DFT results

With optB88-vdW//rev-vdW-DF2, we obtain for the TaCl<sub>5</sub>* → TaCl<sub>4</sub>* + Cl* step on Al-terminated Al<sub>3</sub>Ta(110) at a C<sub>2</sub>H<sub>5</sub> precoverage of 5.0 nm⁻² (1.4 nm² cell) (remark: the same calculation in rev-vdW-DF2 missed its lab check on clean surfaces' barriers; the layer rearranges into a higher form than its reference, and a lower one may exist; no saddle was found on the path; it binds differently on the clean surface) an energy of the proposed path's top less that on the clean surface, both relative to the gas of 2.35 eV.

Calculations on the Si<sub>2</sub>Cl<sub>6</sub>* → 2 SiCl<sub>3</sub>* step on the Si-terminated Mo<sub>3</sub>Si(110) surface at a precoverage of 3.0 N(CH<sub>3</sub>)<sub>2</sub> per nm² (1.35 nm² cell) with r²SCAN+rVV10//rev-vdW-DF2 (remark: the same calculation in rev-vdW-DF2 missed its lab check on clean surfaces' barriers; the layer rearranges into a higher form than its reference, and a lower one may exist; no saddle was found on the path; it binds differently on the clean surface; the clean surface's value is doubtful) yield an energy of the proposed path's top less that on the clean surface, both relative to the gas of 0.98 eV.

Calculations on the reaction SiH4* → SiH3* + H* on Ni/Si-terminated NiSi(111) precovered with 1.3 iPr-amd per nm² (1.54 nm² cell, iPr-amd: N,N'-diisopropylacetamidinate) with optB88-vdW//rev-vdW-DF2 (remark: the same calculation in rev-vdW-DF2 missed its lab check on clean surfaces' barriers; no saddle was found on the path; the clean surface's cell may differ in width; the clean surface's value is doubtful; it binds differently on the clean surface) yield an energy of the proposed path's top less that on the clean surface, both relative to the gas of 0.00 eV.

Calculations on the reaction Al(C2H5)3* → Al(C2H5)2* + C2H5* on Al-terminated θ-CuAl2(001) precovered with 1.1 iPr-amd per nm² (1.83 nm² cell, iPr-amd: N,N'-diisopropylacetamidinate) with RPBE//rev-vdW-DF2 (remark: no saddle was found on the path; the clean surface's cell may differ in width) yield an energy of the proposed path's top less that on the clean surface, both relative to the gas of 0.49 eV.

Calculations on the reaction CoH(PF3)4* → Co(PF3)4* + H* on Co/Si-terminated CoSi(100) precovered with 12.8 Si per nm² (1.56 nm² cell) with optB88-vdW//rev-vdW-DF2 (remark: the same calculation in rev-vdW-DF2 missed its lab check on clean surfaces' barriers; no saddle was found on the path; the clean surface's cell may differ in width; the clean surface's value is doubtful) yield an energy of the proposed path's top less that on the clean surface, both relative to the gas of 0.09 eV.

With rev-vdW-DF2, we obtain for the transfer of one oxygen atom from N<sub>2</sub>O* to the surface, leaving N<sub>2</sub>*, on Ir(111) initially covered with 1.9 EtCp groups/nm² (1.61 nm² cell) (remark: this method missed its lab check on clean surfaces' barriers; no saddle was found on the path; the clean surface's cell may differ in width) an energy of the proposed path's top less that on the clean surface, both relative to the gas of -0.32 eV.

Calculations on the reaction AlH3(N(CH3)3)* → AlH3* + N(CH3)3* on Al/Ni-terminated NiAl(110) precovered with 3.2 PF3 per nm² (0.94 nm² cell) with RPBE//rev-vdW-DF2 (remark: no saddle was found on the path; the clean surface's value is doubtful) yield an energy of the proposed path's top less that on the clean surface, both relative to the gas of 0.20 eV.

With optB88-vdW//rev-vdW-DF2, we obtain for the transfer of one oxygen atom from N<sub>2</sub>O* to the surface, leaving N<sub>2</sub>*, on Rh(111) initially covered with 1.9 EtCp groups/nm² (1.57 nm² cell) (remark: the same calculation in rev-vdW-DF2 missed its lab check on clean surfaces' barriers; no saddle was found on the path; the clean surface's cell may differ in width) an energy of the proposed path's top less that on the clean surface, both relative to the gas of -0.47 eV.